Q: What does r²SCAN + SOC give for GaMgN in P4/nmm (remark: The undoped crystal's own electrons and holes change the coefficient by 10 μV/K or more up to 10²¹ per cm³ at 300 K, up to 10²¹ at 600 K and up to 10²¹ at 900 K, and the second set's often at heavier doping and lower temperature too. Those values, of which some even have their sign reversed, hang on the overlap, and on giving electrons and holes the same relaxation time. r2SCAN can close a real gap)?
A: The undoped Seebeck coefficient (300 K) is -1 μV/K, the undoped Seebeck coefficient (600 K) is -4 μV/K and the undoped Seebeck coefficient (900 K) is -6 μV/K.

Task: estimate the HSE06 + SOC result for YIr4B4 in P42/n.
Answer: undoped Seebeck coefficient (a, 300 K) 5 μV/K, undoped Seebeck coefficient (a, 600 K) -4 μV/K, undoped Seebeck coefficient (a, 900 K) -14 μV/K, undoped Seebeck coefficient (c, 300 K) 12 μV/K, undoped Seebeck coefficient (c, 600 K) 17 μV/K and undoped Seebeck coefficient (c, 900 K) 25 μV/K